First-principles data

| compound | symmetry | functional | remark | magnetic moment [μB per atom] |
|---|---|---|---|---|
| molybdenum trioxide (MoO3) | P2_1 | r2SCAN+U | - | 0.0 |
| Ba2ZnS2F2 | P-4m2 | hybrid DFT (HSE06) | - | 0.0 |
| Ca2Mg3In | R-3m | DFT (r2SCAN) | - | 0.0 |
| BeGeN2 | I-42d | r2SCAN+rVV10 | - | 0.0 |
| Ba2CeS4 | Pbam | r2SCAN+rVV10 | - | 0.0 |
| Lu3AsSeS | Imm2 | DFT (r2SCAN) | - | 0.0 |
| cubic barium titanate | - | hybrid DFT (HSE06) | - | 0.0 |
| Mg14Ti7O12N9 | P-3m1 | DFT-PBEsol | - | 0.0 |
| Tl2Ca2O5 | Cmcm | DFT (r2SCAN) | - | 0.0 |
| RbNiGa4As2 | R-3m | DFT (r2SCAN) | - | 0.0 |
| LaMnAsO6 | P312 | DFT (r2SCAN) | - | 0.0 |
| palladium dioxide (PdO2) | Fd-3m | DFT (r2SCAN) | - | 0.0 |
| Cu3GaTe4 | I-42m | r2SCAN+rVV10 | - | 0.0 |
| Sr3Al2Si3O12 | Ia-3d | DFT (r2SCAN) | - | 0.0 |
| Li3Pd2CuH9 | P-3m1 | DFT (r2SCAN) | - | 0.0 |
| CaWON2 | P2_1 | DFT (r2SCAN) | - | 0.0 |
| FeZn3 | Pm-3m | DFT (r2SCAN) | - | 0.6 |
| Ag3Ir5S9 | C2/m | hybrid DFT (HSE06) | - | 0.0 |
| tetragonal MnFeAs | - | DFT (r2SCAN) | the magnetic order is undecided | 0.9 |
| ordered Mg0.125Zn0.875Se | F-43m | r2SCANh | - | 0.0 |
| chalcopyrite cadmium germanium phosphide | - | hybrid DFT (HSE06) | - | 0.0 |
| Mg4NiGe | P4/nbm | DFT (r2SCAN) | - | 0.0 |
| CuGa | P-6m2 | r2SCAN+rVV10 | - | 0.0 |
| TaSbN2 | R-3m | r2SCAN+rVV10 | - | 0.0 |
| CaCu3O4 | Pm-3n | r2SCANh | - | 0.0 |
| Tb3HfS6 | Pnnm | r2SCAN+rVV10 | 4f moments left out | 0.0 |
| ordered CsW1.5Mo1.5Te3 | P-6 | r2SCAN+rVV10 | - | 0.0 |
| Ti4Ta2C5 | C2/m | DFT (r2SCAN) | - | 0.0 |
| RbBa2TiO4F | I4/mcm | DFT (r2SCAN) | - | 0.0 |
| silicon pyrophosphate (SiP2O7) | P6_3/m | hybrid DFT (HSE06) | - | 0.0 |
| SnPo | R3m | r2SCAN+rVV10 | - | 0.0 |
| molybdenum phosphide (MoP) | P-6m2 | DFT (r2SCAN) | - | 0.0 |